Simulation summary

Crystal & Space group & Case & Functional & Density of states within about 0.4 eV of the Fermi level [states/eV per atom] \\
\hline
Ag3Cu3Sn2 & Pmm2 & under -0.75% of biaxial strain in the (100) plane (on the ordered crystal's own axes) & DFT (LDA) & 0.252 \\